{"compound": "gaseous TiCl4(OH2)⁻", "system": "doublet, anion of: aquatetrachlorotitanium", "method": "ωB97X-D3(BJ)", "shortest Ti-Cl distance (center to ligand) [Å]": 2.279, "longest Ti-Cl distance (center to ligand) [Å]": 2.346, "Ti-O distance [Å]": 2.323, "smallest Cl-Ti-Cl angle [degrees]": 98, "largest Cl-Ti-Cl angle [degrees]": 122, "smallest Cl-Ti-O angle [degrees]": 78}
{"compound": "gaseous TiCl4(CO)", "system": "name: carbonyltetrachlorotitanium", "method": "ωB97X-D3(BJ)", "shortest Ti-Cl distance (center to ligand) [Å]": 2.159, "longest Ti-Cl distance (center to ligand) [Å]": 2.180, "Ti-C distance [Å]": 2.693, "smallest C-Ti-Cl angle [degrees]": 79, "largest C-Ti-Cl angle [degrees]": 180, "smallest Cl-Ti-Cl angle [degrees]": 101}
{"compound": "gaseous TiCl4(OH2)", "system": "name: aquatetrachlorotitanium", "method": "ωB97X-D3(BJ)", "shortest Ti-Cl distance (center to ligand) [Å]": 2.171, "longest Ti-Cl distance (center to ligand) [Å]": 2.211, "Ti-O distance [Å]": 2.296, "smallest Cl-Ti-Cl angle [degrees]": 97, "largest Cl-Ti-Cl angle [degrees]": 122, "smallest Cl-Ti-O angle [degrees]": 80}
{"compound": "gaseous TiCl3(hmds)", "system": "hmds: bis(trimethylsilyl)amido", "method": "PBE0-D3(BJ)", "shortest Ti-Cl distance (centre to ligand) [Å]": 2.193, "longest Ti-Cl distance (centre to ligand) [Å]": 2.205, "Ti-N distance (centre to ligand) [Å]": 1.827, "intrinsic atomic orbital charge on the central Ti [e]": 1.24, "Bader charge on the central Ti [e]": 2.08}
{"compound": "gaseous TiCl3(OPh)⁺", "system": "doublet, cation of: trichloro(phenoxo)titanium", "method": "ωB97X-D3(BJ)", "shortest Ti-Cl distance (center to ligand) [Å]": 2.131, "longest Ti-Cl distance (center to ligand) [Å]": 2.142, "Ti-O distance [Å]": 1.874, "smallest Cl-Ti-Cl angle [degrees]": 111, "largest Cl-Ti-Cl angle [degrees]": 112, "smallest Cl-Ti-O angle [degrees]": 107}
{"compound": "gaseous TiCl3(OAc)", "method": "PBE0-D3(BJ)", "shortest Ti-Cl distance (centre to ligand) [Å]": 2.173, "longest Ti-Cl distance (centre to ligand) [Å]": 2.191, "shortest Ti-O distance (centre to ligand) [Å]": 2.000, "longest Ti-O distance (centre to ligand) [Å]": 2.093, "intrinsic atomic orbital charge on the central Ti [e]": 1.31, "Bader charge on the central Ti [e]": 2.17}
{"compound": "gaseous TiCl3(OtBu)⁻", "system": "doublet, anion of: (tert-butoxo)trichlorotitanium", "method": "ωB97X-D3(BJ)", "shortest Ti-Cl distance (center to ligand) [Å]": 2.308, "longest Ti-Cl distance (center to ligand) [Å]": 2.325, "Ti-O distance [Å]": 1.817, "smallest Cl-Ti-Cl angle [degrees]": 107, "largest Cl-Ti-Cl angle [degrees]": 110, "smallest Cl-Ti-O angle [degrees]": 104}
{"compound": "gaseous TiCl3(NH3)", "system": "name: amminetrichlorotitanium", "method": "ωB97X-D3(BJ)", "shortest Ti-Cl distance (center to ligand) [Å]": 2.225, "longest Ti-Cl distance (center to ligand) [Å]": 2.241, "Ti-N distance [Å]": 2.164, "smallest Cl-Ti-Cl angle [degrees]": 112, "largest Cl-Ti-Cl angle [degrees]": 124, "smallest Cl-Ti-N angle [degrees]": 96}